Simulation summary

* amorphous form of InGaZnO4, In atom (with a share of the trapped electrons; neighbours O at 2.15, 2.16, 2.19 and 2.20 Å; nearest metal Ga at 2.92 Å; 4.7 Å from the defect) at an O vacancy holding one H (charge -1; as H on metal; the missing O was bonded to 2 Ga and 1 Zn; nearest metals Ga at 1.9 Å, Zn at 2.5 Å, Ga at 2.9 Å, Ga at 3.1 Å and In at 3.6 Å): DFT-r2SCAN (remark: not checked against measurements; a learned potential made the glass; metals trap two of the electrons, and in HSE06 such forms are almost never as stable as charge +1; includes a lasting rearrangement of the glass; without the cell's charged background, about 0.2 eV higher per unit of positive charge; with the core hole its sign may differ) ΔE_B(In 1s, initial state) with respect to the pristine-film In average 0.30 eV, initial-state In 1s core-level binding energy shift relative to the same atom in the defect-free structure -0.39 eV